Calculated properties

1. a-Si$_{0.82}$Na$_{0.12}$Ca$_{0.06}$O$_{1.76}$: DFT-r2SCAN (remark: a learned potential made the glass) static dielectric constant 4.75
2. a-Sn$_{0.45}$Zn$_{0.26}$In$_{0.18}$Hf$_{0.11}$O$_{1.65}$: DFT-r2SCAN (remark: a learned potential made the glass) static dielectric constant 17.8
3. a-Sn$_{0.37}$Zn$_{0.37}$In$_{0.26}$O$_{1.5}$: DFT-r2SCAN (remark: a learned potential made the glass) static dielectric constant 14.9
4. a-SiZrO$_{x}$N$_{y}$ (Si:Zr = 89:11, O:N = 24:76): DFT-r2SCAN (remark: a learned potential made the glass) static dielectric constant 9.76
5. a-In$_{0.12}$As$_{0.28}$Se$_{0.6}$: DFT-r2SCAN (remark: a learned potential made the glass) static dielectric constant 17.5
6. amorphous Zr85Sc10Ta5 oxide: DFT-r2SCAN (remark: a learned potential made the glass) static dielectric constant 23.4
7. a-Ti$_{0.87}$Ta$_{0.13}$O$_{2.065}$: DFT-r2SCAN (remark: a learned potential made the glass) static dielectric constant 30.7
8. a-Al$_{0.35}$K$_{0.24}$B$_{0.23}$Si$_{0.18}$O$_{1.35}$: DFT-r2SCAN (remark: a learned potential made the glass) static dielectric constant 5.65